compound  system  functional  remark  result
dissociation of adsorbed CH3OH into adsorbed CH3O and H on F-precovered Ir(111) (13.6 F atoms per nm²)  1.03 nm² of surface per periodic cell  optB88-vdW//rev-vdW-DF2  not checked against measurements  surface reaction energy ΔE, each adsorbate in its own cell 1.17 eV
a-SiO2 slab with 4.1 surface OH per nm²  reaction [C4H9O3P]H* + MoCl5 → [C4H9O3P]MoCl4* + HCl at a full inhibitor layer of butylphosphonic acid (bound by BuPO3H2 + OH* → PC4H10O3* + H2O; 3.4 per nm²), less one molecule per cell,, cell footprint 1.45 nm²  rev-vdW-DF2//r2SCAN+rVV10  not checked against measurements; a chelated product may be lower; one patch of a glass that a learned potential made; the slab has a lower form  energy of the separated products relative to the separated reactants 0.00 eV
HfSiO4 with an amorphous structure  reaction Hf-O + NH3 → Hf-NH2 + H-O of one molecule with one Hf-O bond, single reaction site picked for a low TS: breaking bond 1.93 Å, first shell of attacked Hf 6 O, first shell of leaving O 2 Hf, angle at leaving atom 144°  r2SCAN on r2SCAN+rVV10 geometries  the same calculation in r2SCAN+rVV10 missed its lab check on reaction energies; a learned potential made the glass; other bonds change too; the search is unsure in glasses with a metal; the attacked bond doesn't fully break  reaction energy ΔE referenced to the isolated molecule and the bare glass, negative if favorable -0.64 eV
surface reaction HI* + Cl* → HCl* + I* on the Ru(0001) surface  -  optB88-vdW//rev-vdW-DF2  not checked against measurements  surface reaction energy ΔE, each adsorbate in its own cell -0.40 eV
NH2(ads) → NH(ads) + H(ads) on tetragonal MoSi2(110) (Mo/Si termination)  -  optB88-vdW//rev-vdW-DF2  not checked against measurements  surface reaction energy ΔE, each adsorbate in its own cell -0.25 eV
reaction C2H6* → 2 CH3* on Mo/N-terminated β-Mo2N(001)  -  RPBE//rev-vdW-DF2  not checked against measurements  surface reaction energy ΔE, each adsorbate in its own cell 0.38 eV
Al(CH3)2ClF(a) → Al(CH3)2F(a) + Cl(a) on the Al-terminated (100) face of RuAl  -  r2SCAN+rVV10//rev-vdW-DF2  this method puts whole depositions too far uphill  surface reaction energy ΔE, each adsorbate in its own cell -0.07 eV
formation of cyclo[CCH(O)CH2CH2CCHCHCH]* and H* from cyclo[CCH(O)CH2CH2CCHCH2CH]* on the Rh(111) facet  -  RPBE//rev-vdW-DF2  not checked against measurements  surface reaction energy ΔE, each adsorbate in its own cell -0.55 eV
the reaction AlHI* → AlI* + H* on Al/Rh-terminated RhAl(110)  -  rev-vdW-DF2  this method puts whole depositions too far uphill; a bond is so stretched that an adsorbate may be little more than its pieces  surface reaction energy ΔE, each adsorbate in its own cell -0.15 eV
(2×1)-reconstructed Si(100) carrying one H on every dimer atom  etch step (*Si)2(*SiH)GeH + F2(g) → (*Si)(*SiH)GeHF + *SiF (F2 breaking the Ge-Si back bond; Ge in place of the reacting Si atom), simulation cell with a 1.18 nm² cross-section parallel to the surface  HSE06-D3(BJ)//r2SCAN+rVV10  not checked against measurements  reaction energy from the separated reactants to the product -5.83 eV
the reaction PO* → O* + P* on Si-terminated NbSi2(10-12)  -  optB88-vdW//rev-vdW-DF2  not checked against measurements; the surface itself rearranges  surface reaction energy ΔE, each adsorbate in its own cell -1.64 eV
the reaction Ti(N(CH3)2)2(C2H5)Cl* → Ti(N(CH3)2)2(C2H4)Cl* + H* on Al-terminated γ-TiAl(110)  -  RPBE//rev-vdW-DF2  this method puts whole depositions too far uphill  surface reaction energy ΔE, each adsorbate in its own cell 0.20 eV
CCHC(a) → CCC(a) + H(a) on the Al-terminated (110) face of Al3Ti  -  optB88-vdW//rev-vdW-DF2  not checked against measurements  surface reaction energy ΔE, each adsorbate in its own cell -0.06 eV
the reaction Si(CH3)3(N(CH3)2)* → Si(CH3)2(N(CH3)2)* + CH3* on Mo(110)  -  rev-vdW-DF2  not checked against measurements  surface reaction energy ΔE, each adsorbate in its own cell -1.41 eV
Al(CH3)3Cl* → Al(CH3)2Cl* + CH3* on Al/Ni-terminated NiAl(110)  -  optB88-vdW//rev-vdW-DF2  this method puts whole depositions too far uphill  surface reaction energy ΔE, each adsorbate in its own cell -0.41 eV
Al(C2H5)3Cl* → Al(C2H5)2Cl* + C2H5* on Al/Sc-terminated Al3Sc(111)  -  optB88-vdW//rev-vdW-DF2  this method puts whole depositions too far uphill  surface reaction energy ΔE, each adsorbate in its own cell -0.63 eV